According to r²SCAN, the (0001) surface plane of MnNi₃Ge₂ (P6₃/mmc) has a specific surface energy of 1.29 J/m2.
At the r²SCAN level, the (001) surface plane of Zn₂Sn₂As₃N (C2) shows a specific surface energy of 0.61 J/m2.
According to r²SCAN, the (011) surface plane of TiMo₃ (Immm) has a specific surface energy of 3.03 J/m2.
At the r²SCAN level, the (110) surface plane of BaTaO₃ (Pm3̄m) shows a specific surface energy of 1.40 J/m2.
According to r²SCAN, the (101̄1) surface plane of Nb₂CP MAX phase has a specific surface energy of 2.12 J/m2.
According to r²SCAN, the (202̄5) surface plane of ordered Ba₀.₅Sr₀.₅Pb₃ (R3̄m) has a specific surface energy of 0.39 J/m2.
According to r²SCAN, the (101) surface plane of RuSi₂ (Cmce) has a specific surface energy of 1.67 J/m2.
At the r²SCAN level, the (105) surface plane of Ba₂Zn₃As₂O₂ (I4/mmm) shows a specific surface energy of 0.58 J/m2.
According to r²SCAN, the (210) surface plane of TiIrGe (Pnma) has a specific surface energy of 1.74 J/m2.
At the r²SCAN level, the (021) surface plane of ordered Hf₀.₇₅Zr₀.₂₅O₂ (P2) shows a specific surface energy of 1.59 J/m2.
According to r²SCAN, the (20-23) surface of C14 VBe2 (P63/mmc) has a specific surface energy of 3.02 J/m2.
At the r²SCAN level, the (001) surface of CdGa2O4 (Pnma) (another cut) shows a specific surface energy of 1.22 J/m2.
At the r²SCAN level, the (100) surface plane of Zr₂Ga₃ (Fdd2) shows a specific surface energy of 1.64 J/m2.
At the r²SCAN level, the (111) surface of L12 Cu3Au (Pm-3m) shows a specific surface energy of 1.33 J/m2.
According to r²SCAN, the (101) surface plane of Zn₃TeS₂ (Cc) has a specific surface energy of 0.41 J/m2.
At the r²SCAN level, the (001) surface plane of Ca₅Hg₃ (I4/mcm) shows a specific surface energy of 0.54 J/m2.